Computed values

Crystal	Case	Functional	Remark	Result
ligand swap between SiH$_{2}$(CH$_{3}$)(N(CH$_{3}$)$_{2}$) and AlH$_{3}$ in the gas phase, forming SiH$_{3}$N(CH$_{3}$)$_{2}$ + AlH$_{2}$(CH$_{3}$)	-	ωB97M-V//ωB97X-D3(BJ)	not checked against measurements	molar reaction enthalpy Δ$_{r}$H at T = 298 K 2.8 kJ/mol; reaction Gibbs free energy (T = 100 °C, p = 1 bar) -8.3 kJ/mol; reaction Gibbs free energy (T = 200 °C, p = 1 bar) -11.3 kJ/mol; reaction Gibbs free energy (T = 300 °C, p = 1 bar) -14.3 kJ/mol; reaction Gibbs free energy (T = 400 °C, p = 1 bar) -17.3 kJ/mol
gas-phase reaction MoCl$_{5}$ + CH$_{3}$CH$_{2}$OH → Mo(CH$_{3}$CH$_{2}$O)Cl$_{4}$ + HCl	-	ωB97M-V//ωB97X-D3(BJ)	this method missed its lab check on transition metals' reaction enthalpies	molar reaction enthalpy Δ$_{r}$H at T = 298 K -57.2 kJ/mol; reaction Gibbs free energy (T = 100 °C, p = 1 bar) -48.9 kJ/mol; reaction Gibbs free energy (T = 200 °C, p = 1 bar) -46.1 kJ/mol; reaction Gibbs free energy (T = 300 °C, p = 1 bar) -43.4 kJ/mol; reaction Gibbs free energy (T = 400 °C, p = 1 bar) -40.7 kJ/mol
gas-phase ligand exchange Hf(N(CH$_{3}$)$_{2}$)4 + Al(CH$_{3}$)$_{3}$ → Hf(N(CH$_{3}$)$_{2}$)3(CH$_{3}$) + Al(N(CH$_{3}$)$_{2}$)(CH$_{3}$)$_{2}$	-	PBE0-D3(BJ)//ωB97X-D3(BJ)	not checked against measurements	molar reaction enthalpy Δ$_{r}$H at T = 298 K 6.0 kJ/mol
abstraction reaction CoH(PF$_{3}$)$_{4}$ + OH → Co(PF$_{3}$)$_{4}$ + H$_{2}$O in the gas phase	-	PBE0-D3(BJ)//ωB97X-D3(BJ)	the same calculation in ωB97M-V missed its lab check on transition metals' reaction enthalpies	molar reaction enthalpy Δ$_{r}$H at T = 298 K -205.4 kJ/mol
gas-phase silylation Rh(hfac)(CO)2 + SiH2Cl2 → Rh(SiHCl2)(CO)2 + Hhfac	Hhfac: hexafluoroacetylacetone (enol), hfac: hexafluoroacetylacetonate	PW6B95-D3(BJ)//ωB97X-D3(BJ)	not checked against measurements; an atom bridges the metal and another atom in the product	molar reaction enthalpy Δ$_{r}$H at T = 298 K 88.6 kJ/mol
the gas-phase protolysis Mo(N(CH3)2)4 + (CH3)3CNH2 → Mo((CH3)3CNH)(N(CH3)2)3 + HN(CH3)2	-	PBE0-D3(BJ)//ωB97X-D3(BJ)	the same calculation in ωB97M-V missed its lab check on transition metals' reaction enthalpies	molar reaction enthalpy Δ$_{r}$H at T = 298 K 4.7 kJ/mol
the gas-phase addition Mo((CH3)3CN)2Cl2 + HI → Mo((CH3)3CNH)((CH3)3CN)Cl2I	-	r²SCAN-D4//ωB97X-D3(BJ)	not checked against measurements	molar reaction enthalpy Δ$_{r}$H at T = 298 K -76.6 kJ/mol
gas-phase formation of HfHI$_{3}$ and SiHCl$_{2}$I from HfI$_{4}$ and SiH$_{2}$Cl$_{2}$ via ligand exchange	-	ωB97M-V//ωB97X-D3(BJ)	not checked against measurements	molar reaction enthalpy Δ$_{r}$H at T = 298 K 108.9 kJ/mol; reaction Gibbs free energy (T = 100 °C, p = 1 bar) 97.8 kJ/mol; reaction Gibbs free energy (T = 200 °C, p = 1 bar) 94.1 kJ/mol; reaction Gibbs free energy (T = 300 °C, p = 1 bar) 90.2 kJ/mol; reaction Gibbs free energy (T = 400 °C, p = 1 bar) 86.1 kJ/mol
the gas-phase ligand exchange Si(CH3)3(N(CH3)2) + SiCl(CH3)3 → SiCl(CH3)2(N(CH3)2) + Si(CH3)4	-	ωB97M-V//ωB97X-D3(BJ)	not checked against measurements	molar reaction enthalpy Δ$_{r}$H at T = 298 K -8.6 kJ/mol; reaction Gibbs free energy (T = 100 °C, p = 1 bar) -2.7 kJ/mol; reaction Gibbs free energy (T = 200 °C, p = 1 bar) -1.1 kJ/mol; reaction Gibbs free energy (T = 300 °C, p = 1 bar) 0.5 kJ/mol; reaction Gibbs free energy (T = 400 °C, p = 1 bar) 2.1 kJ/mol
gas-phase formation of SiBr$_{3}$CH$_{3}$ and Ga(CH$_{3}$)$_{2}$Br from SiBr$_{4}$ and Ga(CH$_{3}$)$_{3}$ via ligand exchange	-	CCSD(T)//ωB97X-D3(BJ)	not checked against measurements	molar reaction enthalpy Δ$_{r}$H at T = 298 K -96.1 kJ/mol
gas-phase reaction Zn(C2H5)2 → Zn(C2H5) + C2H5	-	RPBE//PBE0-D3(BJ)	not checked against measurements	enthalpy change for the reaction at 298 K 232.6 kJ/mol
gas-phase protolysis NbH3Cp2 + HCl → NbH2Cp2Cl + H2	-	PW6B95-D3(BJ)//ωB97X-D3(BJ)	the same calculation in ωB97M-V missed its lab check on transition metals' reaction enthalpies	molar reaction enthalpy Δ$_{r}$H at T = 298 K -72.8 kJ/mol
the gas-phase protolysis Si(CH3)4 + PH3 → CH3Si(CH3)2PH2 + CH4	-	CCSD(T)//ωB97X-D3(BJ)	-	molar reaction enthalpy Δ$_{r}$H at T = 298 K -21.2 kJ/mol
the gas-phase addition OsO4 + H2S → OsO3(OH)(SH)	-	PW6B95-D3(BJ)//ωB97X-D3(BJ)	not checked against measurements	molar reaction enthalpy Δ$_{r}$H at T = 298 K 46.0 kJ/mol
the gas-phase protolysis SiH2I2 + HBr → SiH2BrI + HI	-	PBE0-D3(BJ)//ωB97X-D3(BJ)	-	molar reaction enthalpy Δ$_{r}$H at T = 298 K -7.1 kJ/mol
gas-phase protolysis Ir(acac)(CO)2 + CH3CH(CH3)OH → Ir(CH3CH(CH3)O)(CO)2 + Hacac	Hacac: acetylacetone (enol), acac: acetylacetonate	PBE0-D3(BJ)//ωB97X-D3(BJ)	the same calculation in ωB97M-V missed its lab check on transition metals' reaction enthalpies	molar reaction enthalpy Δ$_{r}$H at T = 298 K 130.8 kJ/mol
gas-phase formation of IrH$_{2}$F$_{4}$ and SiH$_{3}$F from IrHF$_{5}$ and SiH$_{4}$ via ligand exchange	-	r²SCAN-D4//ωB97X-D3(BJ)	not checked against measurements; a species has a lower, rearranged form; strong spin-orbit coupling is left out	molar reaction enthalpy Δ$_{r}$H at T = 298 K -199.2 kJ/mol
gas-phase reaction Ti(OH)Cl$_{3}$ + H$_{2}$O → Ti(OH)$_{2}$Cl$_{2}$ + HCl	-	CCSD(T)//ωB97X-D3(BJ)	the same calculation in ωB97M-V missed its lab check on transition metals' reaction enthalpies	molar reaction enthalpy Δ$_{r}$H at T = 298 K 15.2 kJ/mol
gas-phase reaction GaH(C$_{2}$H$_{5}$)$_{2}$ + H$_{2}$ → GaH$_{2}$(C$_{2}$H$_{5}$) + C$_{2}$H$_{6}$	-	CCSD(T)//ωB97X-D3(BJ)	-	molar reaction enthalpy Δ$_{r}$H at T = 298 K -24.6 kJ/mol
gas-phase reaction Pt(CH$_{3}$)$_{2}$(CO)$_{2}$ + CH$_{3}$OH → Pt(CH$_{3}$O)(CH$_{3}$)(CO)$_{2}$ + CH$_{4}$	-	CCSD(T)//ωB97X-D3(BJ)	the same calculation in ωB97M-V missed its lab check on transition metals' reaction enthalpies	molar reaction enthalpy Δ$_{r}$H at T = 298 K -14.5 kJ/mol
the gas-phase oxidative addition Co(CH2CHCH2)(CO)2 + CH4 → CoH(CH2CHCH2)(CH3)(CO)2	-	PBE0-D3(BJ)//ωB97X-D3(BJ)	the same calculation in ωB97M-V missed its lab check on transition metals' reaction enthalpies; a species has a lower, rearranged form; the path may end in a higher isomer of the product	molar reaction enthalpy Δ$_{r}$H at T = 298 K 113.3 kJ/mol
the gas-phase protolysis BBr3 + CH3CH2OH → BBr2OCH2CH3 + HBr	-	CCSD(T)//ωB97X-D3(BJ)	-	molar reaction enthalpy Δ$_{r}$H at T = 298 K -82.0 kJ/mol
gas-phase ligand exchange Pt(CH3)3Cp + GeH4 → PtH(CH3)2Cp + GeH3CH3	-	r²SCAN-D4//ωB97X-D3(BJ)	not checked against measurements	molar reaction enthalpy Δ$_{r}$H at T = 298 K -39.6 kJ/mol
the gas-phase oxidative addition RhCl3 + H2S → RhH(SH)Cl3	-	r²SCAN-D4//ωB97X-D3(BJ)	the same calculation in ωB97M-V missed its lab check on transition metals' reaction enthalpies; a ground state's spin is unsure; a species has a lower, rearranged form	molar reaction enthalpy Δ$_{r}$H at T = 298 K -46.7 kJ/mol
gas-phase abstraction Co(Me-amd)2 + H → Co(CH3NC(CH2)NCH3)(Me-amd) + H2	Me-amd: N,N'-dimethylacetamidinate	PBE0-D3(BJ)//ωB97X-D3(BJ)	the same calculation in ωB97M-V missed its lab check on transition metals' reaction enthalpies; a ground state's spin is unsure	molar reaction enthalpy Δ$_{r}$H at T = 298 K -20.6 kJ/mol
insertion MoOCl$_{4}$(g) + SiHCl(g) → MoO(SiHCl$_{2}$)Cl$_{3}$(g)	-	PBE0-D3(BJ)//ωB97X-D3(BJ)	the same calculation in ωB97M-V missed its lab check on transition metals' reaction enthalpies	molar reaction enthalpy Δ$_{r}$H at T = 298 K -267.3 kJ/mol
gas-phase abstraction Ru(cymene)(tmm) + F → Ru(cyclo[C(C(CH3)2)CHCHC(CH3)CHCH])(tmm) + HF	cymene: p-cymene, tmm: trimethylenemethane	PW6B95-D3(BJ)//ωB97X-D3(BJ)	the same calculation in ωB97M-V missed its lab check on transition metals' reaction enthalpies	molar reaction enthalpy Δ$_{r}$H at T = 298 K -204.7 kJ/mol
gas-phase abstraction Cu(dmap)2 + CH$_{3}$ → Cu(CH$_{3}$N(CH$_{3}$)CHCH(CH$_{3}$)O)(dmap) + CH$_{4}$	dmap: 1-dimethylamino-2-propoxide	r²SCAN-D4//ωB97X-D3(BJ)	the same calculation in ωB97M-V missed its lab check on transition metals' reaction enthalpies	molar reaction enthalpy Δ$_{r}$H at T = 298 K -112.1 kJ/mol
gas-phase protolysis Ni(EtCp)2 + HCl → Ni(EtCp)Cl + EtCpH	EtCpH: 1-ethylcyclopentadiene	ωB97M-V//ωB97X-D3(BJ)	this method missed its lab check on transition metals' reaction enthalpies	molar reaction enthalpy Δ$_{r}$H at T = 298 K 6.3 kJ/mol; reaction Gibbs free energy (T = 100 °C, p = 1 bar) -13.6 kJ/mol; reaction Gibbs free energy (T = 200 °C, p = 1 bar) -18.7 kJ/mol; reaction Gibbs free energy (T = 300 °C, p = 1 bar) -23.6 kJ/mol; reaction Gibbs free energy (T = 400 °C, p = 1 bar) -28.3 kJ/mol
gas-phase abstraction TaH3Cp2 + Br → TaH2Cp2 + HBr	-	r²SCAN-D4//ωB97X-D3(BJ)	the same calculation in ωB97M-V missed its lab check on transition metals' reaction enthalpies; strong spin-orbit coupling is left out	molar reaction enthalpy Δ$_{r}$H at T = 298 K -104.9 kJ/mol
gas-phase formation of GeH(CH$_{3}$)$_{3}$ and AlH(CH$_{3}$)$_{2}$ from GeH$_{2}$(CH$_{3}$)$_{2}$ and Al(CH$_{3}$)$_{3}$ via ligand exchange	-	PBE0-D3(BJ)//ωB97X-D3(BJ)	not checked against measurements	molar reaction enthalpy Δ$_{r}$H at T = 298 K 12.8 kJ/mol
the gas-phase protolysis SnCl2 + HI → SnClI + HCl	-	r²SCAN-D4//ωB97X-D3(BJ)	-	molar reaction enthalpy Δ$_{r}$H at T = 298 K -13.3 kJ/mol